DFT results

CsCl-type iron rhodium by LDA => largest spin moment on one atom 3.043 μB; vs expt.: ordered moment = 3.17 μB (CsCl type, for Fe, ferromagnetic state above 320 K, near-equiatomic)
InGa2Se3 (#8) by PET-OMat-S+D3(BJ) (machine-learned potential) => volume 26.1 Å³ per atom
alpha-cristobalite-like CO2 (P41212), (001) surface, 4.2 Å film by PBE+D4 => ionization energy 9.22 eV
YSc5N6 (C2/m) by GGA-PBE => lowest optical phonon at the zone centre (negative if imaginary) 172.4 cm⁻¹
(001)-oriented scheelite-type lutetium orthovanadate surface, 5.5 Å slab by GGA-PBEsol => surface energy 0.74 J/m²
Sn2GeSe6 (#162) by PET-OMAD-S+D3(BJ) (machine-learned potential) (remark: doubtful: it relaxed to a cell whose proportions differ from the given one's by over 8%) => formation energy -0.30 eV per atom
NbVO5 (#8) by GGA-PBEsol => shortest distance between two atoms 1.590 Å
Sn4GeC3 (#215) by r²SCAN (remark: doubtful: it includes the strain energy of another functional's geometry) => energy of mixing from SnGe and SnC in the F-43m structure 228.2 meV/atom
Co3NiSi8 (#221), copper substituting for nickel, substituted fraction x = 1/4 by GGA-PBE (remark: doubtful) => density of states within about 0.4 eV of the Fermi level 0.265 states/eV per atom
Ti4Si3Ge (#69), gallium substituting for germanium, substituted fraction x = 1/4 by PET-OMat-S (machine-learned potential) => substitution energy 0.05 eV
KSbSe2 (#13) by GGA-PBE => lattice constant a 6.683 Å, lattice constant b 6.630 Å, lattice constant c 13.54 Å, density 3.823 g/cm³, mean distance to the nearest neighbour 2.774 Å, β of the conventional cell 112.5 °
(10-10)-oriented WMoSi2 surface (#164), 8.1 Å slab by r²SCAN+rVV10 => density of states within about 0.2 eV of the Fermi level 0.618 states/eV per atom
AlInGa2P4 (#121) by GGA-PBE => energy of mixing from InGaP2 and AlGaP2 in the P-4m2 structure -1.075 meV/atom
Zr2TiPtSi4 (#6), neutral zirconium vacancy (14-fold site), 32-atom host supercell, chemical potentials taken from the elemental phases by GGA-PBEsol (remark: doubtful: it includes the strain energy of another functional's geometry) => formation energy 3.51 eV
(110)-oriented Fe2CoPd surface (#123), 7.8 Å slab by BLYP => magnetic moment 1.97 μB per atom
(010)-oriented Al2GeSiO7 surface (#8), 11.8 Å slab by WC (remark: doubtful: it includes the strain energy of another functional's geometry) => surface energy 1.71 J/m²